First-principles data

MS2 predicts that Mn1 Ru3 Sn8 (space group P422, no. 89) (remark: doubtful: it includes the strain energy of another functional's geometry) has a mixing enthalpy with respect to I4/mcm MnSn2 and I4/mcm RuSn2 of -22.51 meV/atom.